## V segregated at the Σ5 (210)[001] symmetric tilt grain boundary in fcc Cu, one solute atom per 0.86 nm²
RPBE results
remark: the same calculation in r2SCAN missed its lab check
segregation energy at the most stable site, relative to a substitutional site in bulk Cu (negative = favorable segregation): -0.17 eV